DFT results

When Sr₂Rh₁₂Si₇ (P-6) is calculated with r²SCAN, the CIELAB lightness L* is 79, the colour parameter a* is 0.00, the b* is 2 and the colour coordinate C* (CIELAB) is 2. We ran r²SCAN on MgGa₁₂ (Im-3) and found that its CIELAB lightness L* is 96, its colour parameter a* is 0.00, its b* is 1 and its colour coordinate C* (CIELAB) is 1. We ran r²SCAN on Pd2AgAu (Imma) and found that its CIELAB lightness L* is 80, its colour parameter a* is 1, its b* is 6 and its colour coordinate C* (CIELAB) is 6. When Ba₃Rh₂O₇ (I4/mmm) is calculated with r²SCAN, the CIELAB lightness L* is 57, the colour parameter a* is -5, the b* is 13 and the colour coordinate C* (CIELAB) is 14. We ran r²SCAN on Mg2Co3Zn (R-3m) and found that its CIELAB lightness L* is 80, its colour parameter a* is 4, its b* is 2 and its colour coordinate C* (CIELAB) is 5. We ran r²SCAN on WMo₂ (Cmmm) and found that its CIELAB lightness L* is 80, its colour parameter a* is 1, its b* is -1 and its colour coordinate C* (CIELAB) is 1. When LaPd9In2 (P4/mmm) is calculated with r²SCAN, the CIELAB lightness L* is 81, the colour parameter a* is -7, the b* is 4 and the colour coordinate C* (CIELAB) is 8. When YAu2ZnGa2 (P-3m1) is calculated with r²SCAN, the CIELAB lightness L* is 78, the colour parameter a* is 3, the b* is 7 and the colour coordinate C* (CIELAB) is 8. We ran r²SCAN on Fe7Al4Ge6 (Im-3m) and found that its CIELAB lightness L* is 79, its colour parameter a* is -3, its b* is 4 and its colour coordinate C* (CIELAB) is 5. We ran r²SCAN on Hf₁₀AuSn₇ (P-31m) and found that its CIELAB lightness L* is 74, its colour parameter a* is 1, its b* is 1 and its colour coordinate C* (CIELAB) is 2. We ran r²SCAN on BaPd₁₂Ge₆ (R-3m) and found that its CIELAB lightness L* is 78, its colour parameter a* is -2, its b* is 8 and its colour coordinate C* (CIELAB) is 9. We ran r²SCAN on Mg₄Pd₂InAl (P-6m2) and found that its CIELAB lightness L* is 81, its colour parameter a* is 3, its b* is 7 and its colour coordinate C* (CIELAB) is 7. When RhAu5Zn8 (I-4) is calculated with r²SCAN, the CIELAB lightness L* is 90, the colour parameter a* is 1, the b* is 2 and the colour coordinate C* (CIELAB) is 3. We ran r²SCAN on Y3Rh2Pd (P4/mmm) and found that its CIELAB lightness L* is 74, its colour parameter a* is 6, its b* is 13 and its colour coordinate C* (CIELAB) is 15. We ran r²SCAN on MnFeB (Cmcm) and found that its CIELAB lightness L* is 80, its colour parameter a* is 0.00, its b* is 5 and its colour coordinate C* (CIELAB) is 5. When FeRh5Zn4 (P4/mmm) is calculated with r²SCAN, the CIELAB lightness L* is 78, the colour parameter a* is 0.00, the b* is -2 and the colour coordinate C* (CIELAB) is 2. We ran r²SCAN on V5Fe4Ru (P4/mmm) and found that its CIELAB lightness L* is 76, its colour parameter a* is 1, its b* is -3 and its colour coordinate C* (CIELAB) is 3. When Pt₆AgZn₁₀ (P-31m) is calculated with r²SCAN, the CIELAB lightness L* is 85, the colour parameter a* is 4, the b* is 9 and the colour coordinate C* (CIELAB) is 10. We ran r²SCAN on CaNi₂As₂ (P-3m1) and found that its CIELAB lightness L* is 79, its colour parameter a* is -4, its b* is 22 and its colour coordinate C* (CIELAB) is 22. We ran r²SCAN on Ag₃Sn (Pmm2) and found that its CIELAB lightness L* is 89, its colour parameter a* is -1, its b* is 5 and its colour coordinate C* (CIELAB) is 5. We ran r2SCAN+rVV10 on PdAuBi₄ (I4/mcm) and found that its CIELAB lightness L* is 84, its colour parameter a* is 1, its b* is 1 and its colour coordinate C* (CIELAB) is 1. We ran r²SCAN on Cu₅Zn (P-62m) and found that its CIELAB lightness L* is 89, its colour parameter a* is 1, its b* is 7 and its colour coordinate C* (CIELAB) is 7. When ZrFeCoP₂ (I-4m2) is calculated with r²SCAN, the CIELAB lightness L* is 73, the colour parameter a* is 0.00, the b* is 2 and the colour coordinate C* (CIELAB) is 2. When Zr₄InSbN₂ (P-6m2) is calculated with r²SCAN, the CIELAB lightness L* is 79, the colour parameter a* is -1, the b* is 2 and the colour coordinate C* (CIELAB) is 2.